HoAgZn2 (Fm-3m); PBEsol; density ρ: 9.59 g/cm^3; Fermi-level density of states: 0.35 per eV per atom
KLi2Cu3As2 (R-3m); r²SCAN+rVV10; density ρ: 4.28 g/cm^3; energy above the convex hull of competing phases: 47 meV/atom; cohesive energy: 3.24 eV atom⁻¹
Na4CaBi2 (R3m); r²SCAN+rVV10; density ρ: 4.32 g/cm^3; cohesive energy: 2.32 eV atom⁻¹
CuHgSeCl (Pbam); r2SCAN; density ρ: 6.53 g/cm^3; energy above the convex hull of competing phases: 2 meV/atom; cohesive energy: 2.52 eV atom⁻¹; vs experiment: CuHgSeCl (orthorhombic): density = 6.67 g/cm³ (X-ray density from lattice parameters, X-ray diffraction)
CsPbF3 (Cm); PBEsol; density ρ: 5.96 g/cm^3; vs experiment: CsPbF3 (Pm-3m): density = 6 g/cm³
BrF3 (Cmc2_1); r²SCAN+rVV10; density ρ: 3.81 g/cm^3; energy above the convex hull of competing phases: -27 meV/atom; cohesive energy: 1.99 eV atom⁻¹
Pb2InSnTe4 (R-3m); PBE; density ρ: 7.15 g/cm^3; energy above the convex hull of competing phases: 36 meV/atom; cohesive energy: 2.96 eV atom⁻¹; Fermi-level density of states: 0.45 per eV per atom
Na2SnO3 (C2/m); r²SCAN+rVV10; density ρ: 4.97 g/cm^3; energy above the convex hull of competing phases: -118 meV/atom; cohesive energy: 4.36 eV atom⁻¹